First-principles data

r2SCAN meta-GGA run on Zr4FePt [P4/mcc] finished: average QTAIM charge of Zr = 0.90 e, average QTAIM charge of Fe = -1.69 e, average QTAIM charge of Pt = -1.90 e
r2SCAN meta-GGA run on TlCuPu2S4 [Cmcm] finished: average QTAIM charge of Tl = 0.66 e, average QTAIM charge of Cu = 0.47 e, average QTAIM charge of Pu = 1.79 e, average QTAIM charge of S = -1.18 e
r2SCAN meta-GGA run on antiperovskite Sc3InC finished: average QTAIM charge of Sc = 1.55 e, average QTAIM charge of In = -2.28 e, average QTAIM charge of C = -2.38 e
r2SCAN meta-GGA run on GdZn12 [I4/mmm] finished: average QTAIM charge of Gd = 1.46 e, average QTAIM charge of Zn = -0.12 e
r2SCAN meta-GGA run on La8RuPd2C [P2/m] finished: average QTAIM charge of La = 0.98 e, average QTAIM charge of Ru = -2.12 e, average QTAIM charge of Pd = -1.81 e, average QTAIM charge of C = -2.06 e
r2SCAN+rVV10 run on Fr3SbH2 [P-1] finished: average QTAIM charge of Fr = 0.70 e, average QTAIM charge of Sb = -0.94 e, average QTAIM charge of H = -0.59 e
r2SCAN meta-GGA run on TaNbSi2Sb2 [P4mm] finished: average QTAIM charge of Ta = 0.97 e, average QTAIM charge of Nb = 0.91 e, average QTAIM charge of Si = -0.42 e, average QTAIM charge of Sb = -0.52 e
r2SCAN+rVV10 run on K4Y3MnTe8 [R-3m] finished: average QTAIM charge of K = 0.79 e, average QTAIM charge of Y = 1.88 e, average QTAIM charge of Mn = 1.05 e, average QTAIM charge of Te = -1.23 e
r2SCAN+rVV10 run on Rb3Y2ScSe6 [C2/m] finished: average QTAIM charge of Rb = 0.78 e, average QTAIM charge of Y = 1.97 e, average QTAIM charge of Sc = 1.84 e, average QTAIM charge of Se = -1.36 e
r2SCAN meta-GGA run on ZrNbFe4 [F-43m] finished: average QTAIM charge of Zr = 1.43 e, average QTAIM charge of Nb = 0.73 e, average QTAIM charge of Fe = -0.54 e
r2SCAN meta-GGA run on MAB phase Mn2AlB2 finished: average QTAIM charge of Mn = 0.26 e, average QTAIM charge of Al = 1.51 e, average QTAIM charge of B = -1.01 e
r2SCAN meta-GGA run on CrNi14Al [P4/mmm] finished: average QTAIM charge of Cr = 0.84 e, average QTAIM charge of Ni = -0.21 e, average QTAIM charge of Al = 2.07 e
r2SCAN meta-GGA run on Sc3ZnO [Cmcm] finished: average QTAIM charge of Sc = 1.25 e, average QTAIM charge of Zn = -2.17 e, average QTAIM charge of O = -1.57 e
r2SCAN meta-GGA run on LaSc5Ru4 [P4/mmm] finished: average QTAIM charge of La = -0.21 e, average QTAIM charge of Sc = 1.41 e, average QTAIM charge of Ru = -1.71 e
r2SCAN meta-GGA run on Sr3Cu2In9 [Immm] finished: average QTAIM charge of Sr = 1.34 e, average QTAIM charge of Cu = -0.36 e, average QTAIM charge of In = -0.37 e
r2SCAN+rVV10 run on YbIn2Se4 [Cccm] finished: average QTAIM charge of Yb = 1.58 e, average QTAIM charge of In = 1.12 e, average QTAIM charge of Se = -0.95 e